compound	symmetry	system	method	remark	result
CdLi₅O₃	P2/m, no. 10	-	a calculation of effective masses (r2SCAN on HSE06's structure, without spin-orbit coupling)	or more	electron mass in the heaviest direction 50 mₑ
Ga₂NiPa	Cmcm, no. 63	-	r²SCAN	-	magnetic moment 0.2 μB/atom
Li₂NaPS₄	I4̄2m, no. 121	temperature: 300	Boltzmann equation in PET-MAD, on a structure that the potential relaxed and DFT didn't	-	share of the lattice thermal conductivity that is tunnelling between modes at 300 K by the Boltzmann equation in a learned potential 24 %; share of the heat-carrying phonons' scattering that is by four-phonon collisions at 300 K by the Boltzmann equation in a learned potential 35 %; free path beyond which half of the heat is carried at 300 K by the Boltzmann equation in a learned potential 2.7 nm
NbH	Fm-3m	-	PBE	-	volume 10 Å³/atom